DFT results

| Compound | Space group | Case | Functional | Remark | Result |
|---|---|---|---|---|---|
| amorphous In-Zn mixed oxide with a molar In-to-Zn ratio of 5:1 | - | O atom (bonded to 3 In and 1 Zn; 2.66 Å from the defect) at an O vacancy (charge +2; the missing O was bonded to 3 In; nearest metals In at 2.2 Å, In at 2.4 Å, In at 2.7 Å, Zn at 2.9 Å and In at 3.4 Å) | LAK on r2SCAN geometries | such values missed their lab check; a learned potential made the glass | quadrupole coupling C_Q of ¹⁷O -0.71 MHz |
| amorphous indium gallium zinc oxide with an atomic ratio of In:Ga:Zn = 1:4:1 | - | O atom (bonded to 3 Ga; 3.89 Å from the defect) at interstitial H (charge +1; as a hydroxyl; nearest metals Ga at 2.4 Å, Ga at 2.4 Å, Ga at 2.8 Å, Zn at 2.9 Å and Ga at 3.0 Å) | LAK on r2SCAN geometries | such values missed their lab check; a learned potential made the glass | quadrupole coupling C_Q of ¹⁷O 5.42 MHz |
| interstitial O in amorphous In-Ga-Zn oxide (In:Ga:Zn = 2:1:3) | - | at a site where it rests at charge 0 as a peroxide ion, with O bonded to Zn at 2.01 Å, Ga at 2.13 Å, Zn at 2.39 Å, and O bonded to Zn at 1.98 Å, Zn at 2.09 Å, In at 2.50 Å | HSE06 hybrid DFT | a learned potential made the glass; not checked against measurements, and a related check on crystals missed; a single hole may be bound too weakly; one site in one model | transition level below conduction band (0/-1) 0.08 eV; transition level above valence band (0/-1) 2.03 eV |
| 6-fold site of α-AlF3(01-12) | - | reaction AlI* + F* + SiI4(g) → AlI2* + SiFI3(g) at a top Al atom (originally bonded to 6 F), 1.92 nm² slab cell | rev-vdW-DF2//r2SCAN+rVV10 | not checked against measurements; a state may be metastable | reaction energy of the ligand's uptake 0.58 eV |
| amorphous indium gallium zinc oxide with an atomic ratio of In:Ga:Zn = 5:1:6 | - | Zn atom (bonded to 5 O; 3.64 Å from the defect) at interstitial H (charge -1; as H on metal; nearest metals In at 1.8 Å, In at 1.9 Å, In at 2.8 Å, Ga at 3.1 Å and In at 3.5 Å) | r2SCAN meta-GGA | not checked against measurements; a learned potential made the glass; usually not the lowest form at this charge; includes a lasting rearrangement of the glass; without the cell's charged background, about 0.2 eV higher per unit of positive charge; with the core hole its sign may differ | initial-state Zn 1s binding-energy shift (relative to its element's mean in the defect-free film) -0.11 eV; initial-state Zn 1s binding-energy shift (relative to the same atom without the defect) -0.20 eV |
| MoO2(CH3)I + H → MoO2I + CH4 reaction with all species adsorbed on Mo(111) | - | - | harmonic transition-state theory on RPBE//rev-vdW-DF2 | - | log10 of the forward rate constant in s⁻¹ (200 °C, per site at unit coverages) 5.4; log10 of the forward rate constant in s⁻¹ (300 °C, per site at unit coverages) 6.9; log10 of the forward rate constant in s⁻¹ (400 °C, per site at unit coverages) 7.9 |
| amorphous In-Ga-Zn oxide (In:Ga:Zn = 1:3:2) | - | metal with a share of the trapped electrons at an O vacancy holding one H (charge -1; with two electrons trapped on metals) | r2SCAN meta-GGA | such values missed their lab check, which had only other elements; a learned potential made the glass; some sites may ionize in a larger cell; some sites include a lasting rearrangement of the glass; most sites are probably less stable than at charge +1 | size of the quadrupole coupling C_Q of ¹¹⁵In (mean over 13 sites where that is In) 333 MHz; size of the quadrupole coupling C_Q of ¹¹⁵In (lowest of 13 sites where that is In) 158 MHz; size of the quadrupole coupling C_Q of ¹¹⁵In (highest of 13 sites where that is In) 522 MHz; scatter (1σ) of the size of the quadrupole coupling C_Q of ¹¹⁵In (over 13 sites where that is In) 106 MHz; size of the quadrupole coupling C_Q of ¹¹⁵In (mean over the 5 sites where it's bonded to 3 O) 387 MHz; size of the quadrupole coupling C_Q of ¹¹⁵In (mean over the 8 sites where it's bonded to 4 O) 300 MHz |
| amorphous In-Ga-Zn oxide (In:Ga:Zn = 3:2:1) | - | In atom (with a share of the trapped electrons; neighbours O at 2.15, 2.21 and 2.22 Å; nearest metal Ga at 2.69 Å; 3.52 Å from the defect) at interstitial H (charge -1; as a hydroxyl; nearest metals Ga at 2.6 Å, Ga at 2.6 Å, In at 2.6 Å, Ga at 2.6 Å and In at 2.7 Å) | r2SCAN meta-GGA | a learned potential made the glass; it may ionize in a larger cell; metals trap two of the electrons, and in HSE06 such forms are almost never as stable as charge +1 | gain of s electrons in the atom's sphere (relative to the same atom without the defect) 0.20 |
| bare W(110) | - | reaction NH2* → NH* + H* (ligand's decomposition on a metal; following NH3 → NH2* + H), 1.13 nm² cell | transition-state theory on rev-vdW-DF2//r2SCAN+rVV10 | not checked against measurements | log10 of the rate constant of crossing the barrier in s⁻¹ (100 °C) 7.6; log10 of the rate constant of crossing the barrier in s⁻¹ (200 °C) 8.8; log10 of the rate constant of crossing the barrier in s⁻¹ (300 °C) 9.6; log10 of the rate constant of crossing the barrier in s⁻¹ (400 °C) 10.1 |
| IrSi | Pnma | Sn migration by the vacancy mechanism, on Si's site, paired with a vacancy of Si, axes b < a < c | RPBE on r2SCAN geometries | not checked against measurements | solute-vacancy binding energy (positive if they attract) 0.40 eV |
| InF3(01-12) | - | ligand transfer F* + CCl4 → Cl* + CFCl3, which hands Cl to a top In atom (originally bonded to 6 F), 1.17 nm² cell | rev-vdW-DF2//r2SCAN+rVV10 | not checked against measurements | adsorption energy before reaction (negative if bound) -0.30 eV; reaction energy (from the separated reactants to the separated products) -0.51 eV; reaction energy (from the separated reactants to the adsorbed products, before desorption) -0.42 eV |
| amorphous Ga-Zn mixed oxide with a molar Ga-to-Zn ratio of 1:1 | - | Ga atom (bonded to 4 O; 2.89 Å from the defect) at an O vacancy (charge +2; the missing O was bonded to 2 Ga and 1 Zn; nearest metals Zn at 2.5 Å, Ga at 2.9 Å, Ga at 2.9 Å, Zn at 2.9 Å and Ga at 3.1 Å) | r2SCAN meta-GGA | such values missed their lab check; a learned potential made the glass; includes a lasting rearrangement of the glass; the sign means little, as η is near 1 | quadrupole coupling C_Q of ⁷¹Ga -22.3 MHz; field-gradient asymmetry η 0.91 |